rev-vdW-DF2 predicts that a two-dimensional crystal of Mo1 Se1 Te1 (bilayer, one layer rotated by 180°, Te directly above Mo) (remark: doubtful) has an ionization energy of 5.79 eV.

r2SCAN+D3(BJ)+SOC gives a two-dimensional crystal of S1 Se1 W1 (parallel-stacked bilayer with S in the hollow position) (remark: doubtful) an ionization energy of 4.27 eV.